DFT results

Formula, Space group, Theory, Result
C₁₄H₃₀CuN₈O₂S₂, P1̄, r²SCAN+rVV10, electron effective mass along b 3.4 m_0; conduction-band effective mass at 24° from the c axis 15 m_0
Ba₃Sc₄O₉, R3̄, r²SCAN, ab-plane effective electron mass 3.0 m_0; electron effective mass along the c axis 1.6 m_0